{"formula": "O vacancy near the amorphous SiO2/amorphous InGaZnO4 interface", "case": "1.2 Å from interface 2 on the amorphous InGaZnO4 side", "xc": "hybrid DFT (HSE06)", "remark": "one site in one model; the glass itself may hold the carrier; includes a wider rearrangement of the stack; a lower structure may be missing; this method missed its lab check", "transition level above valence band of amorphous InGaZnO4 (+2/0) [eV]": 2.13}
{"formula": "O vacancy near the amorphous HfO2/amorphous InGaZnO4 interface", "case": "mixed Hf/In/Zn coordination (1/1/1), 0.7 Å inside a-InGaZnO4 from interface 1", "xc": "TASK", "remark": "one site in one model; a metastable level in HSE06; the glass itself may hold the carrier; a nearby site is lower; a lower state of another sort isn't counted; a lower structure may be missing; the same calculation in HSE06 missed its lab check", "transition level above valence band of amorphous InGaZnO4 (+2/+1) [eV]": 1.80}
{"formula": "oxygen interstitial near the heterointerface of an amorphous Al2O3 film on amorphous InGaZnO4", "case": "5.3 Å into the amorphous InGaZnO4 from interface 2, bonded to 1 Ga + 1 O + 1 Zn at charge +2, bonded to 1 Ga + 2 In at charge -2", "xc": "DFT (r2SCAN)", "remark": "one site in one model; a metastable level in HSE06; the glass itself may hold the carrier; the same calculation in HSE06 missed its lab check", "transition level above valence band of amorphous InGaZnO4 (0/-1) [eV]": 1.10}